amorphous In-Zn oxide (In:Zn = 2:1), O atom (bonded to 3 In and 1 Zn at 2.04 to 2.35 Å), defect-free, quenched sample 6 | r2SCAN with semicore states (remark: such values missed their lab check; a learned potential made the glass) | ¹⁷O quadrupolar coupling constant C_Q 2.06 MHz
amorphous In-Ga-Zn-O (In:Ga:Zn = 1:3:2), O atom (bonded to 1 Ga and 2 Zn; 2.64 Å from the defect) at an O vacancy with one H 2.2 Å away (charge -1; as H on metal; the missing O was bonded to 3 Ga; the metals nearest to the vacant site are Ga at 1.6 Å, Ga at 1.6 Å, Ga at 2.5 Å, Ga at 3.2 Å and Ga at 3.3 Å) | DFT-r2SCAN (remark: such values missed their lab check; a learned potential made the glass; metals trap two of the electrons, and in HSE06 such forms are almost never as stable as charge +1) | ¹⁷O quadrupolar coupling constant C_Q 4.99 MHz | η (EFG) 0.64
amorphous form of Ga$_2$O$_3$, O atom (bonded to 4 Ga; to 3 Ga without the defect; 2.73 Å from the defect) at an O vacancy (charge 0; the missing O was bonded to 3 Ga; nearest metals Ga at 2.1 Å, Ga at 2.1 Å, Ga at 2.3 Å, Ga at 3.0 Å and Ga at 3.2 Å) | LAK on r2SCAN geometries (remark: such values missed their lab check; a learned potential made the glass) | ¹⁷O quadrupolar coupling constant C_Q -2.58 MHz
a-InGaO (In:Ga = 2:1), O atom (bonded to 1 In and 2 Ga at 1.90 to 2.18 Å), defect-free, quenched sample 8 | LAK on r2SCAN geometries (remark: such values missed their lab check; a learned potential made the glass) | ¹⁷O quadrupolar coupling constant C_Q -3.72 MHz
amorphous In-Ga-Zn-O (In:Ga:Zn = 1:4:1), O atom (bonded to 3 Ga at 1.88 to 2.00 Å), defect-free, quenched sample 3 | r2SCAN with semicore states (remark: such values missed their lab check; a learned potential made the glass) | ¹⁷O quadrupolar coupling constant C_Q 4.35 MHz
a-GaZnO (Ga:Zn = 1:1), O atom (bonded to 1 Ga and 3 Zn at 1.81 to 2.28 Å), defect-free, quenched sample 6 | LAK on r2SCAN geometries (remark: such values missed their lab check; a learned potential made the glass; the sign means little, as η is near 1) | ¹⁷O quadrupolar coupling constant C_Q -4.03 MHz
amorphous Ga-Zn oxide (Ga:Zn = 1:5), O atom (bonded to 2 Ga and 1 Zn at 1.82 to 1.98 Å), defect-free, quenched sample 3 | r2SCAN with semicore states (remark: such values missed their lab check; a learned potential made the glass) | ¹⁷O quadrupolar coupling constant C_Q 4.61 MHz
amorphous In-Ga-Zn oxide (In:Ga:Zn = 1:2:1), O atom (bonded to 2 In and 1 Ga; 2.86 Å from the defect) at an O vacancy with two H 2.2 and 4.7 Å away (charge +2; as one H on metal and a hydroxyl; the missing O was bonded to 2 In, 1 Ga and 1 Zn; the metals nearest to the vacant site are Zn at 2.0 Å, Ga at 2.1 Å, In at 2.5 Å, In at 2.9 Å and Ga at 3.2 Å) | HSE06 on r2SCAN geometries (remark: such values missed their lab check; a learned potential made the glass) | ¹⁷O quadrupolar coupling constant C_Q 4.98 MHz